DFT results

Ba$_5$H$_2$O$_6$ (No. 164) by r2SCAN+rVV10 → exfoliation energy 15.9 meV/Å², exfoliation energy 17 meV/atom, exfoliation energy from a better stacking 25.3 meV/Å², layer ionisation energy 3.93 eV, layer electron affinity 1.25 eV
TaS$_2$ (tantalum disulfide) (No. 12) by r2SCAN+rVV10 → exfoliation energy 23.8 meV/Å², exfoliation energy 78 meV/atom, layer states at Fermi level 0.37 per eV per atom, layer work function 5.32 eV, layer thickness between outermost nuclei 3.12 Å